When As1 Ga6 P2 Sb3 (P3m1, trigonal) is calculated with PET-MAD-S 1.6 (machine-learned potential), the G_Hill is 36.27 GPa, the modulus of elasticity (Hill average) is 90.35 GPa, the single-crystal elastic constant C11 is 110.3 GPa, the single-crystal elastic constant C12 is 33.87 GPa, the single-crystal elastic constant C13 is 29.28 GPa and the single-crystal elastic constant C33 is 127.7 GPa. We ran MACE-MPA-0 (machine-learned potential) on O8 Ta3 Zn2 (C2/m, monoclinic) and found that its G_Hill is 27.23 GPa, its modulus of elasticity (Hill average) is 75.34 GPa, its polycrystalline Poisson's ratio ν (Hill average) is 0.383, its isotropic aggregate VP is 4.189 km/s, its transverse acoustic velocity vT in polycrystalline form is 1.822 km/s and its Debye temperature ΘD from the average sound velocity is 264.1 K. When Cr2 In1 O8 Sc1 (P-3m1, trigonal) is calculated with DFT-PBEsol, the G_Hill is 17.91 GPa, the modulus of elasticity (Hill average) is 46.05 GPa, the single-crystal elastic constant C11 is 93.08 GPa, the single-crystal elastic constant C12 is 44.94 GPa and the single-crystal elastic constant C13 is 17.42 GPa. When NbC (columbium carbide) (F-43m, cubic) is calculated with PET-MAD-S 1.6 (machine-learned potential), the G_Hill is 66.95 GPa, the modulus of elasticity (Hill average) is 180.8 GPa, the total energy with respect to the NaCl-type structure is 546.9 meV/atom, the polycrystalline Poisson's ratio ν (Hill average) is 0.350, the isotropic aggregate VP is 6.866 km/s and the transverse acoustic velocity vT in polycrystalline form is 3.294 km/s. Measurements on NbC (Fm-3m) find a shear modulus of 182 GPa and a Young's modulus of 580 GPa. Measurements on NbC (fcc, Fm-3m) find a Poisson's ratio of 0.21. When Ca1 Cu1 Se4 Zn2 (I-42m, tetragonal) is calculated with PET-OMat-S (machine-learned potential), the G_Hill is 5.86 GPa, the modulus of elasticity (Hill average) is 16.90 GPa, the single-crystal elastic constant C11 is 54.77 GPa, the single-crystal elastic constant C12 is 45.39 GPa, the single-crystal elastic constant C13 is 45.44 GPa and the single-crystal elastic constant C33 is 63.12 GPa. We ran PET-OMat-S (machine-learned potential) on Al2 Fe2 Pt1 Rh1 Ti2 (P-4m2, tetragonal) and found that its G_Hill is 84.07 GPa, its modulus of elasticity (Hill average) is 219.7 GPa, its single-crystal elastic constant C11 is 311.9 GPa, its single-crystal elastic constant C12 is 104.6 GPa, its single-crystal elastic constant C13 is 151.0 GPa and its single-crystal elastic constant C33 is 265.6 GPa. We ran DFT-PBEsol on Pt2 Se6 Te1 (P-31m, trigonal) (remark: doubtful: differences from other cells or methods may come from unequal k-meshes, smearings or other settings) and found that its G_Hill is 26.69 GPa, its modulus of elasticity (Hill average) is 69.45 GPa, its single-crystal elastic constant C11 is 129.6 GPa, its single-crystal elastic constant C12 is 51.66 GPa, its single-crystal elastic constant C13 is 47.77 GPa and its single-crystal elastic constant C33 is 49.55 GPa. When Mn1 Ta1 V1 (Imma, orthorhombic) is calculated with SevenNet-l3i5 (machine-learned potential), the G_Hill is 44.77 GPa, the modulus of elasticity (Hill average) is 125.4 GPa, the polycrystalline Poisson's ratio ν (Hill average) is 0.401, the isotropic aggregate VP is 4.924 km/s, the transverse acoustic velocity vT in polycrystalline form is 2.006 km/s and the Debye temperature ΘD from the average sound velocity is 278.8 K.